DFT results

TaNb5C6 (P-6m2) by PET-OMAD-S (machine-learned potential) -> ΔHf -0.25 eV/atom
Li2TaNbO6 (R-3) by PBEsol -> calculated band gap 2.76 eV
B2 NiMn (Pm-3m) by PBEsol -> electronic density of states near the Fermi level (within about 0.2 eV) 0.777 states/eV per atom, average vF 3.461 10⁵ m/s, spin polarisation in the vicinity of the Fermi level -63.11 %, maximum local spin moment 3.333 μB
Pd2Ni2GeSi3 (Pm), (010) biaxial strain, ε = -1.2% by PBE -> unit-cell edge length a 5.500 Å, unit cell dimension b 3.450 Å, unit-cell edge length c 5.916 Å, ρ_calc 7.204 g/cm3, average nearest-neighbour interatomic distance 2.378 Å, minimum distance from Si to its nearest neighbors 2.349 Å
InGa3S4 (P3m1) by LDA -> me* 0.17 m₀
InPGe (P63/mmc) by PBEsol -> ρ_calc 5.755 g/cm3, average nearest-neighbour interatomic distance 2.724 Å, unit-cell edge length a 4.337 Å, unit-cell edge length c 7.738 Å, average nearest-neighbor distance at the 3-coordinate P site 2.504 Å
LaLuO3 (P3m1), constrained to the YLuO3 lattice by PBEsol -> average nearest-neighbour interatomic distance 2.206 Å, average nearest-neighbor distance at the 7-coordinate La site 2.383 Å
GeSc4Te7 (P-3m1) by vdW-DF-cx -> me* 0.65 m₀
half-Heusler MgCuSn by PBEsol -> electronic density of states near the Fermi level (within about 0.2 eV) 0.337 states/eV per atom, average vF 10.07 10⁵ m/s, Hill-averaged shear modulus GH 39.29 GPa, Young's modulus (Voigt–Reuss–Hill average) 99.88 GPa, elastic tensor component C11 123.3 GPa, elastic tensor component C12 47.44 GPa
CdZnO2 (R3m) by r²SCAN -> average volume per atom 13.9 Å³/atom
Mo5B6 (Cmmm), constrained to the Ta5B6 lattice by r²SCAN -> electronic density of states near the Fermi level (within about 0.4 eV) 0.447 states/eV per atom
NiP2SnSe6 (C2) by LDA (remark: doubtful: it includes the strain energy of another functional's geometry) -> ΔHf -0.11 eV/atom